DFT results

an extra Ru atom in amorphous MgAl2O4 (charge +1, Fermi level at mid-gap, mean over cells' lowest sites) was studied in DD-PBE0 on r2SCAN geometries (remark: not checked against measurements; a learned potential made the glass), where its E_sol vs. isolated Ru atom equals -2.14 eV. The band of the Mo-O stretch of O bonded to Mo (one mode per cell) at the reacting site after the step O-H* + MoO2Cl2 → O-MoO2Cl* + HCl on a-HfO₂ (6.7 OH/nm²) (cell covering 1.2 square nanometres) was studied in rev-vdW-DF2 (remark: such values missed their lab check in r2SCAN+rVV10; one small patch, and a learned potential made the glass; the product may have lower forms), where its wave number (harmonic) equals 984 cm^-1.